[r²SCAN] Ta2NbN3 (tantalum niobium nitride) (P63/mmc, no. 194), neutral V_N (next to 6 Ta), cell size N_atoms = 48: mean outward shift of the defect site's first shell of neighbours = 0.042 Å, largest shift of a host atom = 0.043 Å
[r²SCAN] intermetallic Pt2CuZn (I4/mmm, no. 139), neutral V_Pt, cell size N_atoms = 32: mean outward shift of the defect site's first shell of neighbours = -0.053 Å, largest shift of a host atom = 0.070 Å
[LDA] CoNi7Si2Ge2 (Pm, no. 6), Al_Si (next to 10 Ni), on 1 of 4 sublattice sites: density of states within about 0.4 eV of the Fermi level = 0.482 states/eV per atom
[r²SCAN+rVV10] Co2Ru4Ge2Si (Amm2, no. 38): density of states within about 0.4 eV of the Fermi level = 0.742 states/eV per atom, spin polarisation near the Fermi level = -30.80 %, largest spin moment on one atom = 1.975 μB
[r²SCAN] intermetallic RuRh2Co2Al5 (Cm, no. 8): lattice constant a = 12.40 Å, lattice constant b = 4.128 Å, lattice constant c = 5.063 Å, density = 7.452 g/cm³, mean distance to the nearest neighbour = 2.486 Å, β of the conventional cell = 105.7 °
[HSE] Zr4TiCrN6 (P3m1): largest spin moment on one atom = 2.357 μB
[HSE] CuInTe2 (copper indium telluride) (I-42d, no. 122), Lu_In, on 1 of 8 sublattice sites (remark: doubtful): substitution energy = -1.63 eV
[HSE] MnNiF6 (manganese nickel fluoride) (R-3, no. 148), Mg_Mn, on 1 of 4 sublattice sites (remark: doubtful: the run may have ended in a false, metastable or unconverged electronic or spin state): calculated widest gap near the Fermi level = 1.860 eV, calculated gap between filled and empty levels = 0.000 eV, net spin moment of the cell = 15 μB, largest spin moment on one atom = 2.974 μB
[r²SCAN] Ti2RhNiSb2 (titanium rhodium nickel antimonide) (R3m, no. 160), (11-20) surface plane, 6.3 Å slab (remark: doubtful: it includes the strain energy of another functional's geometry): surface energy = 1.39 J/m²
[SCAN] ZnN2O6 (Pa-3, no. 205) (remark: doubtful: it includes the strain energy of another functional's geometry): formation energy = -0.58 eV per atom; vs experimental value: formation enthalpy = -115.12 kcal/mol (298 K)
[PBEsol+DMFT] cinnabar-type HgSe (P3221), Mo substituting for Hg, 1 in 12: largest lasting moment of a d shell in the paramagnet = 2.435 μB, largest instantaneous moment of a d shell = 2.788 μB
[r²SCAN+SOC] NbMoSi (niobium molybdenum silicide) (P31m, no. 157): density of states within about 0.4 eV of the Fermi level = 0.389 states/eV per atom